{"compound": "PdZn3N", "space_group": "Pm-3m, no. 221", "method": "OFR2", "formation energy [eV/atom]": 0.12}
{"compound": "C2H3AgClN", "space_group": "P21/m", "method": "r²SCAN+D3(BJ)", "volume [Å³/atom]": 13.2}